DFT-r2SCAN run on interstitial N at the (112)[1-10] symmetric tilt grain boundary in C11b MoSi2, most stable site, one solute atom per 0.82 nm² finished: distance from the N solute to the nearest Si atom = 1.71 angstrom, distance from the N solute to the nearest Mo atom = 2.31 angstrom, Q_Bader(N solute) = -2.34 e, V_Vor(N solute) = 10.5 Å3